1. monoclinic Hf₂RuSi₂ [#12], neutral hafnium monovacancy (V_Hf) (15-fold site), 30-atom simulation cell: SOGGA density of states within about 0.4 eV of the Fermi level 0.517 states/eV per atom
2. monoclinic In₄AsSb₃ [#6], neutral arsenic monovacancy (V_As), 32-atom simulation cell: vdW-DF-cx computed gap between filled and empty levels 0.000 eV
3. tetragonal PtPd₆Cu [#123], neutral copper antisite on the platinum site (Cu_Pt), 32-atom simulation cell: r²SCAN density of states within about 0.4 eV of the Fermi level 1.330 states/eV per atom
4. orthorhombic Ti₃AlO [#63], (110) facet, slab thickness = 5.8 Å: MS-B86bl (remark: doubtful: it includes the strain energy of another functional's geometry) surface energy 2.04 J/m²
5. hexagonal Ca₃PtGa₃Sn₂ [#189]: v2-sregTM computed band gap 0.00 eV
6. trigonal SrCaS₂O₈ [#164], nitrogen at the oxygen position (N_O) (1-fold site), sublattice concentration 1/24: HSE06 (remark: doubtful: it includes the strain energy of another functional's geometry) substitution energy 5.37 eV
7. Ti2V5W5 [P3m1], neutral W-on-Ti antisite (14-fold site), 36-atom cell: r²SCAN density of states within about 0.4 eV of the Fermi level 1.062 states/eV per atom
8. trigonal AuCu₃Sn₄ [#164], (101̄0) facet, slab thickness = 10.8 Å: r²SCAN mean distance to the nearest neighbour 2.590 Å, distance between the film's outermost nuclei 9.392 Å, shortest distance between two atoms 2.468 Å
9. rhombohedral FeCo₃ [#166], (112̄0) facet, slab thickness = 4.9 Å: PBEsol mean distance to the nearest neighbour 2.363 Å, distance between the film's outermost nuclei 3.784 Å, shortest distance between two atoms 2.346 Å
10. BaPdAlSi2 [I-4m2], (100) surface, 6.4 Å film: v2-sregTM density of states within about 0.2 eV of the Fermi level 0.549 states/eV per atom
11. tetragonal Si₃Ge₂Sn [#119], (100) facet, 4.0 Å layer with hydrogen surface passivation: HSE06 computed smallest direct gap 2.011 eV, surface energy relative to the bulk and H2 molecules 0.191 J/m²
12. alpha-silver aluminum oxide, vanadium at the silver position, sublattice concentration 1/7: optB88-vdW+U+SOC computed gap between filled and empty levels 0.112 eV